Formula  Space group  expt.  Method  Result
IrPdZnGa  P4mm  -  DFT-r2SCAN  C11 264 GPa; C12 169 GPa; C13 175 GPa; C33 221 GPa; C44 90.9 GPa; C66 102 GPa
Ga3I2Br  Cmcm  -  r²SCAN+rVV10  mean atoms-in-molecules (AIM) basin volume for Ga 21.2 Å³; mean atoms-in-molecules (AIM) basin volume for I 44.1 Å³; mean atoms-in-molecules (AIM) basin volume for Br 36.2 Å³
NaTl2AsCl6  R-3  -  r²SCAN+rVV10  electron effective mass 0.80 m_0
Tl4Sn5S12  P-1  band gap 1.51 eV  r²SCAN + spin-orbit coupling  r2SCAN E_g w/ SOC 1.54 eV